Simulation summary

compound, theory, work of separation [J/m²], shortest distance across [Å], contact potential [eV]
"Ru (10-10)/TiAl3 (112) interface, fit 2", r2SCAN+rVV10, 4.84, 2.30, 0.658